Computed values

| Crystal | Symmetry | System | Theory | Remark | ΔE_sub [eV] |
|---|---|---|---|---|---|
| MnFe2Pd2Ni7 | P-4m2 | Pt substituting for Pd, 1 in 8 | r2SCAN+rVV10 | doubtful: it includes the strain energy of another functional's geometry | -0.56 |
| cubic Ni4AgIn | No. 216 | Co-for-Ni substitution (Co_Ni), 1 in 16 | optB88-vdW | doubtful: it includes the strain energy of another functional's geometry | 0.35 |
| tetragonal Y2Pt3AlGe4 | No. 115 | In-for-Ge substitution (In_Ge) (site 3 of 3), 1 in 16 | PET-MAD-S 1.6 (machine-learned potential) | - | 0.66 |
| trigonal Sc3In2GaN6 | No. 164 | P-for-N substitution (P_N) (next to 3 Ga and 3 In), 1 in 18 | DFT-r2SCAN | - | 1.05 |
| laurionite-type BaHOI | - | Y-for-Ba substitution (Y_Ba), 1 in 8 | DFT-PBEsol | - | 1.70 |
| orthorhombic CsNaTiO3 | No. 63 | P-for-O substitution (P_O) (6-fold site), 1 in 18 | TM | doubtful: it includes the strain energy of another functional's geometry | 6.97 |
| tetragonal UFe2P2 | No. 139 | Nb-for-U substitution (Nb_U), 1 in 5 | DFT-PBEsol | - | 0.51 |
| trigonal Zr6VSb2 | No. 157 | Pb-for-Sb substitution (Pb_Sb), 1 in 6 | r2SCAN+rVV10 | - | 1.28 |
| rhombohedral Mg2Cd2S3Te | No. 160 | I-for-Te substitution (I_Te), 1 in 4 | SOGGA | doubtful | 0.25 |
| SrRh6GeAs3 | P-6m2 | Sn substituting for As, 1 in 9 | DFT-r2SCAN | - | 0.57 |
| Sn4Si4C3Ge5 | P1 | Bi substituting for Ge (site 1 of 5), 1 in 10 | DFT-PBEsol | - | 1.51 |
| tetragonal Au2Cu | No. 139 | Pd-for-Au substitution (Pd_Au), 1 in 18 | r2SCAN+rVV10 | - | -0.43 |